Computed values

Compound	Space group	System	Functional	Result
monoclinic BeMg3Te2S2	Cm	-	v2-sregTM	hole mass (harmonic mean over directions) 0.639 m_e
rock-salt TaC	Fm-3m	-	HSE06	density of states within about 0.4 eV of the Fermi level 0.244 states/eV per atom
trigonal LiSnGaF6	P312	-	PBEsol	elastic constant C13 49.30 GPa; elastic constant C33 87.06 GPa; elastic constant C44 32.50 GPa; Poisson's ratio (Hill average) 0.336; longitudinal speed of sound in a polycrystal 4.640 km/s; transverse speed of sound in a polycrystal 2.306 km/s
trigonal CsYS2O8	P-3m1	-	PBEsol	elastic constant C33 24.39 GPa; elastic constant C44 2.97 GPa; Poisson's ratio (Hill average) 0.380; longitudinal speed of sound in a polycrystal 3.326 km/s; transverse speed of sound in a polycrystal 1.463 km/s; elastic Debye temperature 186.4 K
rhombohedral Bi2Sn3As6	R3m	-	vdW-DF2	volume 30.3 Å³/atom
Na3In2GaO6	C2/m	-	r2SCAN	calculated smallest direct gap 2.934 eV
monoclinic GeSi2	P2/m	-	PET-MAD-S 1.6 (machine-learned potential)	volume 21.0 Å³/atom
monoclinic Cd3Zn2Se3STe	Cm	under uniaxial strain of +1% in the [010] direction	rev-vdW-DF2	volume 27.5 Å³/atom
monoclinic BaNb2O6	C2/m	-	HSE06	lowest optical phonon at the zone centre (negative if imaginary) 86.69 cm⁻¹
rhombohedral GaBiTe2	R-3m	-	r2SCAN	lattice constant a 4.452 Å; lattice constant c 21.70 Å; density 7.140 g/cm³; mean distance to the nearest neighbour 3.128 Å
cubic AlN	F-43m	under biaxial strain of +3% in the (001) plane, other dimensions fixed	WC	energy relative to the unstrained cell 23.68 meV/atom; mean in-plane stress, positive in tension 11.93 GPa
Cd2Si2AsSb3	C2	-	r2SCAN	mean distance from Si to its 4 nearest neighbours 2.540 Å